Computed values

Task: estimate the HSE12 result for Zr₂Co₃Si₄(110) surface in No. 64 (7.2 Å film).
Answer: theoretical bandgap 0.00 eV

Task: estimate the HSE06 hybrid DFT result for neutral v_O (site 1 of 4) in VP₂O₇ in No. 1 (40-atom cell).
Answer: average nearest-neighbor outward relaxation at the defect site 0.846 Å and maximum host-atom displacement 0.846 Å

Task: estimate the PBEsol+DMFT result for trirutile Ta₂VO₆ (remark: not the ground state).
Answer: largest long-lived d-shell local moment in the paramagnetic state 2.894 μ_B and highest instantaneous on-site magnetic moment of the d electrons 2.995 μ_B

Task: estimate the PET-MAD-S 1.6 (machine-learned potential) result for Mg substituting for Y in YSi2 in P6/mmm (1 in 8).
Answer: substitution energy 2.56 eV

Q: What does r2SCAN+SOC give for Ru substituting for Sb in Cu3SbSe4 in I-42m (1 in 4)?
A: The electronic density of states near the Fermi level (within about 0.4 eV) is 0.373 states/eV per atom.

Task: estimate the DFT (PBEsol) result for Sn₃SeTe₂(112̄0) surface in No. 164 (4.4 Å film).
Answer: IP 4.70 eV

Q: What does r2SCAN meta-GGA give for a neutral Hf-on-Ti antisite in HfTi2Si2 in P4/mbm (30-atom cell)?
A: The average nearest-neighbor outward relaxation at the defect site is 0.045 Å and the maximum host-atom displacement is 0.064 Å.

Task: estimate the DFT-LDA result for AuAl₈(001) surface in No. 139 (8.0 Å film).
Answer: work function φ 4.58 eV

Task: estimate the r2SCAN+D3(BJ) result for a two-dimensional (2D) nanosheet of TiF in No. 166 (4 layers).
Answer: electronic density of states near the Fermi level (within about 0.2 eV) 0.327 states/eV per atom

Q: What does HSE06 hybrid DFT give for a neutral Ge vacancy (site 6 of 8) in Sn5Ge8Si in Cm (42-atom cell)?
A: The electronic density of states near the Fermi level (within about 0.4 eV) is 0.143 states/eV per atom.

Q: What does DFT (PBEsol) give for V₂IrRh₅ in No. 38?
A: The electronic density of states near the Fermi level (within about 0.4 eV) is 0.683 states/eV per atom, the Hill-averaged shear modulus G_H is 160.6 GPa, the isotropic Young's modulus in the Voigt–Reuss–Hill (VRH) scheme is 408.4 GPa, the largest normal-mode wavenumber at the simulation cell's Brillouin-zone center is 269.4 cm-1, the Poisson's ratio (Voigt–Reuss–Hill average) is 0.272 and the polycrystalline longitudinal sound velocity is 6.367 km s⁻¹.

Q: What does r2SCAN meta-GGA give for Ag4CuIn in Amm2?
A: The ΔE_f is 0.06 eV/atom.

Q: What does HSE06 hybrid DFT give for neutral Liᵢ in AuGa₅Te₈ in No. 111 (28-atom cell, from the pure elements) (remark: doubtful: it includes the strain energy of another functional's geometry)?
A: The formation energy E_f is -0.41 eV.

Q: What does BEEF-vdW give for ordered PtSe₀.₅S₀.₅ in No. 123?
A: The electronic density of states near the Fermi level (within about 0.4 eV) is 0.534 states/eV per atom, the Hill-averaged shear modulus G_H is 31.17 GPa, the isotropic Young's modulus in the Voigt–Reuss–Hill (VRH) scheme is 86.22 GPa, the mixing energy relative to PtS and PtSe in the Fm3̄m structure is 31.84 meV per atom, the Poisson's ratio (Voigt–Reuss–Hill average) is 0.383 and the polycrystalline longitudinal sound velocity is 3.747 km s⁻¹.

Q: What does PBEsol+SOC give for U₄ReOsAl₆ in No. 164 (remark: doubtful: the cell and its end members may not have kept one structure)?
A: The mixing energy relative to U₂OsAl₃ and U₂ReAl₃ in the P63/mmc structure is 0.945 meV per atom.

Q: What does r2SCAN meta-GGA give for neutral V_C (next to 3 Hf and 3 Mo) in Hf₃MoC₂Si₂ in No. 156 (32-atom cell)?
A: The average nearest-neighbor outward relaxation at the defect site is 0.052 Å and the maximum host-atom displacement is 0.124 Å.